First-principles data

We ran SOGGA11 on triclinic Sc3AuO6 [P-1, No. 2] and found that its reciprocal of the direction-averaged inverse hole effective mass is 1.850 m_0. When Mg3O2Se [Cc] is calculated with mBJ, the reciprocal of the direction-averaged inverse hole effective mass is 3.175 m_0. When tetragonal YScGa2N4 [P4mm, No. 99] is calculated with r2SCAN+D3(BJ)-ATM (remark: doubtful), the reciprocal of the direction-averaged inverse hole effective mass is 0.429 m_0. When monoclinic Na6Ga2As3P [Cm, No. 8] is calculated with DFT (LDA) (remark: doubtful: it relaxed to a cell whose proportions differ from the given one's by over 8%), the reciprocal of the direction-averaged inverse hole effective mass is 0.244 m_0. We ran DFT-r2SCAN on trigonal KYTe2 [P-3m1, No. 164] and found that its reciprocal of the direction-averaged inverse hole effective mass is 0.368 m_0. We ran DFT (LDA) on HBiS2 [C2/m] and found that its reciprocal of the direction-averaged inverse hole effective mass is 0.203 m_0 and its maximum phonon frequency at Γ (simulation cell) is 2546 cm⁻¹. When trigonal GaAl5N6 [P31m, No. 157] is calculated with DFT-PBEsol, the reciprocal of the direction-averaged inverse hole effective mass is 0.680 m_0, the modulus of rigidity (Hill average) is 117.5 GPa, the E_Hill is 294.8 GPa, the C11 is 374.2 GPa and the C12 is 135.4 GPa. When rhombohedral LaAlCO [R-3m, No. 166] is calculated with DFT-PBEsol, the reciprocal of the direction-averaged inverse hole effective mass is 0.756 m_0, the modulus of rigidity (Hill average) is 77.21 GPa, the E_Hill is 195.3 GPa, the C11 is 226.4 GPa and the C12 is 82.55 GPa. We ran MGGAC on rhombohedral Ga7As3Sb4 [R3m, No. 160] and found that its reciprocal of the direction-averaged inverse hole effective mass is 0.205 m_0. When Sr3In4O9 [R3] is calculated with DFT-PBEsol (remark: doubtful), the reciprocal of the direction-averaged inverse hole effective mass is 2.064 m_0. When Tl2Ti2O7 [C2/m] is calculated with DFT-PBEsol, the reciprocal of the direction-averaged inverse hole effective mass is 1.362 m_0, the modulus of rigidity (Hill average) is 30.30 GPa, the E_Hill is 83.49 GPa, the maximum phonon frequency at Γ (simulation cell) is 832.8 cm⁻¹, the Poisson's ratio from the Hill-averaged bulk and shear moduli is 0.378 and the aggregate compressional wave velocity VP is 4.911 km s⁻¹. We ran DFT-r2SCAN on rhombohedral Ba3Sc4O9 [R-3m, No. 166] and found that its reciprocal of the direction-averaged inverse hole effective mass is 1.248 m_0. We ran vdW-DF-C09 on cubic NaBaAs [F-43m, No. 216] (remark: doubtful) and found that its reciprocal of the direction-averaged inverse hole effective mass is 1.289 m_0. When triclinic AlPS2TeSe [P1, No. 1] (1/1 superlattice) is calculated with DFT-PBEsol, the reciprocal of the direction-averaged inverse hole effective mass is 0.757 m_0, the modulus of rigidity (Hill average) is 12.71 GPa, the E_Hill is 31.79 GPa, the maximum phonon frequency at Γ (simulation cell) is 500.5 cm⁻¹, the Poisson's ratio from the Hill-averaged bulk and shear moduli is 0.251 and the aggregate compressional wave velocity VP is 3.272 km s⁻¹. We ran DFT-PBEsol on tetragonal Mg2GeO4 (magnesium orthogermanate) [I-42m, No. 121] (remark: doubtful) and found that its reciprocal of the direction-averaged inverse hole effective mass is 4.551 m_0. When monoclinic W2Mo2Te7Se [Pm, No. 6] is calculated with rVV10 (remark: doubtful: two programs disagree under rVV10), the reciprocal of the direction-averaged inverse hole effective mass is 1.528 m_0. We ran DFT (LDA) on CsK2TlCl4 [P2/m] and found that its reciprocal of the direction-averaged inverse hole effective mass is 1.393 m_0. We ran r2SCAN+D4 on CdZn3SeTe3 [R3m] and found that its reciprocal of the direction-averaged inverse hole effective mass is 0.242 m_0. We ran DFT-r2SCAN on tetragonal SrSiN2 [I-42d, No. 122] and found that its reciprocal of the direction-averaged inverse hole effective mass is 1.252 m_0, its modulus of rigidity (Hill average) is 77.09 GPa, its E_Hill is 196.7 GPa, its C11 is 317.7 GPa and its C12 is 71.62 GPa. When rhombohedral KGaC2O6 [R-3, No. 148] is calculated with DFT-PBEsol (remark: doubtful), the reciprocal of the direction-averaged inverse hole effective mass is 4.101 m_0. When monoclinic Cd2Zn2Se3Te [Cm, No. 8] is calculated with DFT (LDA), the reciprocal of the direction-averaged inverse hole effective mass is 0.133 m_0. When monoclinic Ba4AsSe2Cl [P2/m, No. 10] is calculated with DFT-r2SCAN, the reciprocal of the direction-averaged inverse hole effective mass is 0.526 m_0. When tetragonal Cs2MoOBr5 [I4mm, No. 107] is calculated with PBEsol+U (remark: doubtful), the reciprocal of the direction-averaged inverse hole effective mass is 1.302 m_0. We ran LDA+U on rhombohedral Co4P4SeS3 [R3, No. 146] and found that its reciprocal of the direction-averaged inverse hole effective mass is 0.345 m_0, its modulus of rigidity (Hill average) is 139.3 GPa, its E_Hill is 331.4 GPa, its maximum phonon frequency at Γ (simulation cell) is 475.4 cm⁻¹, its alloy formation enthalpy from the P213 parent compounds CoPSe and CoPS is 11.69 meV atom⁻¹ and its Poisson's ratio from the Hill-averaged bulk and shear moduli is 0.189.